{"formula": "Hf1 S4 Sb1", "sg": "C2/m", "xc": "r2SCAN+rVV10", "DOS at EF with SOC [per eV per atom]": 0.31}